DFT results

crystal, space group, theory, density ρ [g/cm^3], average nearest-neighbour interatomic distance [angstrom], lattice parameter a [angstrom], c-axis length [angstrom], avg. NN distance at the Ti site (12 neighbors) [angstrom]
Ti3Zn2In, P4/mmm, r2SCAN meta-GGA, 6.551, 2.765, 2.881, 11.89, 2.857